DFT results

[HSE06] famatinite-type Cu3SbSe4: density of states within about 0.4 eV of the Fermi level = 0.051 states/eV per atom
[HSE06] Rb3Li2I5 (space group Immm): computed band gap = 4.4 eV
[MACE-MPA-0 (machine-learned potential)] Ba3Pt7Ga2 (space group C2/m): lowest optical phonon at the zone centre (negative if imaginary) = 52.42 cm⁻¹
[PBEsol] RbTlS(11-20) slab (space group P3m1), 10.7 Å thick film: ionization potential = 3.9 eV
[LDA] NaMnCl3 (space group R-3), neutral Cl_i defect, 30-atom supercell, referenced to the pure elements (remark: doubtful: it includes the strain energy of another functional's geometry): defect formation energy = -0.5 eV
[r2SCAN] ZrCuGe (space group Pnma), (001) surface, 7.3 Å film: density of states within about 0.2 eV of the Fermi level = 0.718 states/eV per atom
[HSE03] InHBr(001) slab (space group C2/m), 17.9 Å thick film: electron affinity = 2.8 eV
[WC] Ba2HgS3 (space group Pnma): computed widest gap near the Fermi level = 1.529 eV, computed gap between filled and empty levels = 1.529 eV